With HISS, we obtain for Y6C3SeS2 (space group C2/m) an E_mix (ref. Y2CS and Y2CSe, both R-3m) of 5.172 meV per atom.